LDA run on a bilayer of MoSSe (S-Mo-Se from the bottom) on MoSSe (Se-Mo-S from the bottom) sliding from AbA BcB to AbA CaC stacking, at +4% biaxial strain, sites lettered from the bottom, anions in capitals (remark: not checked against measurements; rough, as the gap is nearly or fully closed) finished: change in electrostatic potential difference across the slab (vacuum above minus vacuum below) = 226.2 mV, switchable P_2D (half the absolute change in vertical dipole per area) = 1.001 pC/m, activation energy for interlayer sliding = 23.54 meV per unit cell, area-normalised energy barrier to interlayer sliding = 2.483 meV/Å^2, τ_max for interlayer sliding = 664 MPa
HSE06-D3(BJ) on r2SCAN+rVV10 geometries run on bilayer of HfSSe (S-Hf-Se from the bottom) on GaSe sliding from AbbA BaC to AbbA CbA stacking, anion positions in capital letters, lowest plane first, strained to remove the lattice mismatch (remark: not checked against measurements) finished: change in electrostatic potential difference across the slab (vacuum above minus vacuum below) = 24.0 mV, switchable P_2D (half the absolute change in vertical dipole per area) = 0.106 pC/m